Computed values

When the CsCl-type cesium auride (110) surface (15.5 Å film) is calculated with PBE, the surface energy is 0.1 J/m2.

When hexagonal Ba3Ac [P63/mmc, hexagonal] is calculated with PBEsol, the density of states within about 0.4 eV of the Fermi level is 1.686 states/eV per atom.